First-principles data

crystal  space group  method  remark  formation energy [eV per atom]
Rh6CoCuGa8  I4/mmm, No. 139  DFT-r2SCAN  doubtful: it includes the strain energy of another functional's geometry  -0.56